{"formula": "methylated amorphous SiO2 as a model for SiOCH, with 2.8 Si–CH3 nm⁻² and 1.4 OH nm⁻²", "case": "reaction O-H* + RuO4 → O-RuO3(OH)*, 1.45 nm² surface unit cell", "xc": "optB88-vdW//r2SCAN+rVV10", "remark": "not checked against measurements; one patch of a glass that a learned potential made; the slab may have a lower form", "reaction energy (from the separated reactants to the adsorbed products) [eV]": 0.52}
{"formula": "non-crystalline InGaZnO4", "case": "Zn atom (bonded to 4 O at 1.92 to 2.01 Å), undefected host, quenched structure no. 3", "xc": "LAK on r2SCAN geometries", "remark": "such values missed their lab check; a learned potential made the glass", "quadrupole coupling C_Q of ⁶⁷Zn [MHz]": 29.8}
{"formula": "(111)-oriented Si slab with one Si-H bond per top atom, to which 2.6 HCl per nm² is then added", "case": "recoil ejection of H from the surface, 3.776 eV H recoil perpendicular to and away from the surface, site 0.70 Å below the outermost atom, 1 H–Si surface bond, cell area 1.15 nm², 0 K, one run", "xc": "r2SCAN molecular dynamics", "force pulling the H back (at 2.12 fs) [eV/Å]": 3.03, "force pulling the H back (at 4.94 fs) [eV/Å]": 2.46, "force pulling the H back (at 9.27 fs) [eV/Å]": 0.76, "force pulling the H back (at 15.63 fs) [eV/Å]": 0.30}
{"formula": "the reaction MoO(OH)* → MoO* + OH* on Mo(111)", "xc": "harmonic transition-state theory on RPBE//rev-vdW-DF2", "remark": "no saddle was found on the path", "log10 of the forward rate constant in s⁻¹ (200 °C)": 10.3, "log10 of the forward rate constant in s⁻¹ (300 °C)": 11.1, "log10 of the forward rate constant in s⁻¹ (400 °C)": 11.7, "log10 of the backward rate constant in s⁻¹ (300 °C, per site at unit coverages)": 12.7}
{"formula": "O adsorbed on clean Ru(10-10), coverage 13.1 nm⁻²", "case": "reaction O(g) → O(surface), surface unit cell of 0.92 nm²", "xc": "r2SCAN+rVV10", "remark": "this method missed its lab check; r2SCAN+rVV10's magnetism here may be an artefact", "mean reaction energy (from zero up to this coverage) [eV]": -5.27}
{"formula": "gaseous Mo(OMe)4", "case": "name: tetramethoxomolybdenum", "xc": "PBE0-D3(BJ)//ωB97X-D3(BJ)", "remark": "not checked against measurements; a ground state's spin is unsure", "vertical ionization energy [eV]": 6.40, "adiabatic ionization energy [eV]": 5.95, "adiabatic electron affinity [eV]": 0.90, "anion vertical detachment energy [eV]": 2.15}
{"formula": "cyclo[CH2CH2CH2CHCH] adsorbed on Cu(111)", "xc": "rev-vdW-DF2", "remark": "this method missed its lab check on binding energies", "harmonic free energy of adsorption at 10 Pa (200 °C) [eV]": 0.63, "harmonic free energy of adsorption at 10 Pa (300 °C) [eV]": 0.88, "harmonic free energy of adsorption at 10 Pa (400 °C) [eV]": 1.12}
{"formula": "the reaction PF2* → PF* + F* on Co/Si-terminated CoSi(100)", "xc": "rev-vdW-DF2", "remark": "not checked against measurements", "reaction energy (each species adsorbed separately) [eV]": -0.38}